Q: What does r²SCAN ΔSCF on r²SCAN+rVV10 geometries give for a surface Ta atom (bonded to 5 N, and to N of the adsorbate; 0.3 Å below the adsorbate-free surface's top heavy atom; Ta-N 2.08 to 2.45 Å, Ta-adsorbate N 1.93 Å) beside reacted W(NtBu)2(NMe2)2 (split into C10H24N3W (on N and Ta) and C2H6N (on Ta)) on clean cubic TaN(100) in a distorted geometry (coverage 0.65 per nm²) (remark: its lab check passed, but had no case like this; the thin slab distorts; the surface is metastable, as it has a lower form; the slab is probably too thin, so it may be 0.4 eV off; its calibration, in a metal, may not carry over; other products may be lower)?
A: The Ta 4f7/2 binding energy (referenced to the Fermi level, calibrated to one measured line) is 24.66 eV.